DFT results

PET-OMAD-S (machine-learned potential) gives Hf3SnO8 (hafnium tin oxide) [Pmm2] (+2% uniaxial strain along [100]) a volume of 11 Å³/atom.